DFT results

Compound; Symmetry; Functional; N(EF) [per eV per atom]
Sr2CoPdN; P4/mmm; r²SCAN; 0.16